DFT results

Task: estimate the DFT-r2SCAN result for the (001) surface of orthorhombic nickel monosilicide (NiSi) (space group Pnma) (MnP-type structure, axes b < a < c, 16.7 Å slab, cut between atomic planes 0.93 Å apart, with Si outermost on both sides, reconstructed in a cell of 5.11 × 6.69 Å, for the Ni atom 0.65 Å below the outermost atom).
Answer: net Bader charge -0.62 e and d_min(Ni-Si) 2.212 angstrom